Calculated properties

LAK on r2SCAN geometries run on amorphous InGaZnO4 (cooled at 3 K/ps), Ga atom (with a share of the trapped electrons; neighbours O at 1.86, 1.91 and 1.93 Å; nearest metal In at 2.80 Å; 1.83 Å from the defect) at an O vacancy holding one H (charge -1; as H on metal; the missing O was bonded to 1 In, 1 Ga and 1 Zn; nearest metals In at 1.7 Å, Ga at 1.8 Å, Zn at 2.1 Å, Zn at 2.8 Å and Ga at 3.1 Å) (remark: such values missed their lab check; a learned potential made the glass; metals trap two of the electrons, and in HSE06 such forms are almost never as stable as charge +1) finished: quadrupole coupling C_Q of ⁷¹Ga = 9.8 MHz, field-gradient asymmetry η = 0.89